Calculated properties

crystal, space group, system, method, remark, result
glassy Y₂O₃, -, "one He atom, at one cell's bottleneck, in a ring of 4 Y and 4 O atoms, centred 2.01 Å from the nearest atom of the undisturbed glass, closest contact He to O 2.20 Å, at the transition state", r2SCAN+rVV10, a learned potential made the glass, net Bader charge of the helium atom -0.04 e; max. glass-atom displacement 0.23 angstrom; distortion energy of the glass matrix 0.13 eV
HfN, Fm-3m, "interstitial He, most stable site, He next to 4 N and 4 Hf", r2SCAN, -, He Bader charge -0.11 e; He Bader volume 3.2 Å^3
hexagonal palladium silicide, P6̄2m, "interstitial He (Heᵢ) diffusion, rate-limiting transition state for 3D diffusion, He with 4 Pd and 1 Si neighbors", r2SCAN, -, He Bader charge -0.10 e; He Bader volume 4.0 Å^3
Co, P63/mmc, "He migration by the interstitial mechanism, ferromagnetic, at the highest saddle for diffusion in three dimensions, He next to 3 Co", RPBE, -, He Bader charge -0.14 e; He Bader volume 3.5 Å^3; atomic magnetic moment of helium 0.02 μB; defect-induced change in the total magnetic moment -0.3 μB